crystal	method	interface energy [J/m²]
6H-SiC(0001) covered by TiRh3	r²SCAN	0.34
InAlP2(001) covered by Ni2In3	r²SCAN	0.84
4H-SiC(000-1) covered by VB2	r²SCAN	1.33
GaN(000-1) covered by Eu	r²SCAN	-0.31
GaP(110) covered by Nb	r²SCAN	-0.25
GaP(110) covered by HfSi2	r²SCAN	0.74
Ta2Ni on 6H-SiC(000-1)	r²SCAN	1.77
CdZnTe2(001) covered by MoRh3	r²SCAN	0.92
Hf3Rh5 on AlP(001)	r²SCAN	0.90
AlP(110) covered by HfW2	r²SCAN	0.81
GaN(10-10) covered by YPd3	r²SCAN	1.03
TaSi2 on Si(001), with segregated Er	r²SCAN	1.29